Within PBEsol+SOC, hexagonal PdPtNi$_{6}$ (space group P$\bar{6}$m2) (spins alternating (0001) planes) is found to have an electronic density of states near the Fermi level (within about 0.2 eV) of 2.854 states/eV per atom, a largest atomic spin magnetic moment of 0.101 μ_B, a largest magnitude of the atomic orbital moment μ$_{L}$ of 0.009 μ_B and an energy with respect to the ferromagnetically initialized state of 43.89 meV per Ni atom.
Within GGA-PBEsol, Mn2PdNi3 (space group P2/m) is found to have a mean Mn-site bond distance (CN = 12) of 2.587 angstrom.